Computed values

Task: estimate the PET-OMat-S (machine-learned potential) result for the NiAs-type CrSb(11-20) surface in #194 (t_film = 4.0 Å).
Answer: γ_surf 0.73 J/m2

Task: estimate the AM05 result for the La1 Mn1 Si1(100) surface in #129 (t_film = 8.0 Å) (remark: doubtful: it includes the strain energy of another functional's geometry).
Answer: γ_surf 1.36 J/m2

Q: What does PBEsol give for the (100) surface of Sc4InN5 in C2/m (18.4 Å film)?
A: The γ_surf is 3.32 J/m2.

Q: What does PBE give for the Pt2Mo-type VNi2(001) surface (t_film = 7.5 Å) (remark: doubtful: it includes the strain energy of another functional's geometry)?
A: The γ_surf is 2.67 J/m2.

Q: What does PBE give for the Al1 Mn3 Zn2(110) surface in #123 (t_film = 7.8 Å)?
A: The γ_surf is 1.68 J/m2.

Task: estimate the MACE-MPA-0 (machine-learned potential) result for the La1 Lu1 O3(11-20) surface in #156 (t_film = 5.6 Å).
Answer: γ_surf 1.12 J/m2

Q: What does r2SCAN give for the N4 Nb3 V1(11-20) surface in #187 (t_film = 7.3 Å) (remark: doubtful: it includes the strain energy of another functional's geometry)?
A: The γ_surf is 2.67 J/m2.

Q: What does r2SCAN give for the chalcopyrite CuInSe2(110) surface (t_film = 4.1 Å) (remark: doubtful: it includes the strain energy of another functional's geometry)?
A: The γ_surf is 0.36 J/m2.

Q: What does PBE give for the Bi3 Sb1 Se1 Te5(010) surface in #8 (t_film = 6.5 Å) (remark: doubtful: the cell's symmetry or starting geometry may have kept it from a lower structure)?
A: The γ_surf is 0.29 J/m2.

Q: What does PBE give for the (110) surface of MnCo2Pd in P4mm (5.8 Å film)?
A: The γ_surf is 1.84 J/m2.

Task: estimate the PET-OMat-S+D3(BJ) (machine-learned potential) result for the ordered InP0.5Sb0.5(11-20) surface in #156 (t_film = 4.4 Å).
Answer: γ_surf 0.48 J/m2

Q: What does PBE give for the Co1 Fe1(100) surface in #65 (t_film = 9.9 Å)?
A: The γ_surf is 2.55 J/m2.

Task: estimate the PBE result for the Co3 W1(111) surface in #221 (t_film = 8.3 Å).
Answer: γ_surf 2.65 J/m2

Task: estimate the r2SCAN result for the ordered Sc0.25Al0.75N(11-20) surface in #156 (t_film = 8.0 Å).
Answer: γ_surf 1.87 J/m2

Task: estimate the rigid-ion Morse (force field) result for the zircon-type ZrSiO4(110) surface (t_film = 4.7 Å).
Answer: γ_surf 2.25 J/m2

Task: estimate the PBE result for the (100) surface of La2Ni2Ga3Al in Cmmm (10.6 Å film).
Answer: γ_surf 1.23 J/m2

Task: estimate the WC result for the Fe2 Si1(001) surface in #139 (t_film = 17.6 Å) (remark: doubtful: it includes the strain energy of another functional's geometry).
Answer: γ_surf 3.04 J/m2

Task: estimate the LDA result for the beta-tin-type InSb(100) surface (t_film = 14.5 Å) (remark: doubtful: it includes the strain energy of another functional's geometry).
Answer: γ_surf 0.54 J/m2

Q: What does PET-OMAD-S (machine-learned potential) give for the ordered Hg0.5Zn0.5Se0.5Te0.5(11-20) surface in #156 (t_film = 8.6 Å)?
A: The γ_surf is 0.21 J/m2.

Q: What does PBEsol give for the Ni1 Pt1 V1(010) surface in #44 (t_film = 7.3 Å) (remark: doubtful: it includes the strain energy of another functional's geometry)?
A: The γ_surf is 3.06 J/m2.

Q: What does PBEsol give for the Pb3 S1 Se1 Te1(11-20) surface in #156 (t_film = 4.3 Å) (remark: doubtful: it includes the strain energy of another functional's geometry)?
A: The γ_surf is 0.27 J/m2.

Task: estimate the PET-OMat-S (machine-learned potential) result for the (010) surface of Cu2SnS3 in Cc (5.6 Å film).
Answer: γ_surf 0.40 J/m2

Task: estimate the PBE+rVV10L result for the Au1 Cu1 Sn8(010) surface in #21 (t_film = 17.7 Å) (remark: doubtful: it includes the strain energy of another functional's geometry).
Answer: γ_surf 0.51 J/m2

Q: What does PBE give for the C2 Ca1(001) surface in #63 (t_film = 9.5 Å)?
A: The γ_surf is 0.91 J/m2.

Task: estimate the PBEsol result for the L12 Pt3Al(111) surface (t_film = 8.9 Å).
Answer: γ_surf 1.98 J/m2

Task: estimate the PET-OMat-S (machine-learned potential) result for the (111) surface of La3Sn in Pm-3m (8.7 Å film).
Answer: γ_surf 0.67 J/m2

Q: What does PBEsol give for the Ni1 Si3 Ti1 Zr1(010) surface in #38 (t_film = 5.6 Å)?
A: The γ_surf is 2.05 J/m2.

Q: What does LDA give for the alpha-cristobalite SiO2(100) surface in #92 (t_film = 7.6 Å)?
A: The γ_surf is 0.81 J/m2.
Experiment gives SiO2 (phase not stated) a mean surface energy of 0.287 J/m² (surface free energy in vacuo).

Q: What does WC give for the C3 Nb2 Ta1(010) surface in #71 (t_film = 4.4 Å) (remark: doubtful: it includes the strain energy of another functional's geometry)?
A: The γ_surf is 1.91 J/m2.

Q: What does RPBE give for the (11-20) surface of Li2FCl in P3m1 (7.1 Å film) (remark: doubtful: it includes the strain energy of another functional's geometry)?
A: The γ_surf is -0.03 J/m2.

Task: estimate the WC result for the body-centered cubic Mo(001) surface (t_film = 11.0 Å) (remark: doubtful: it includes the strain energy of another functional's geometry).
Answer: γ_surf 3.69 J/m2
When Mo (Im-3m) is measured, the mean surface energy is 2.6 J/m².

Task: estimate the LDA result for the monoclinic HfO2(010) surface in #14 (t_film = 10.3 Å) (remark: doubtful: it includes the strain energy of another functional's geometry).
Answer: γ_surf 2.95 J/m2